Calculated properties

HSE06 on r2SCAN+rVV10 geometries run on polar o-Hf0.5Zr0.5O2 with 3.12% of the cations replaced by Mg and 1.56% of the O sites left vacant as compensation, (111) film, +1% biaxial strain, Zr16Hf15MgO63 SQS cell, homogeneous polarization switching with polar and spacer layers interchanged (remark: the band's highest image may be no saddle; another path to the same state is lower) finished: theoretical E_g (at the transition state) = 5.53 eV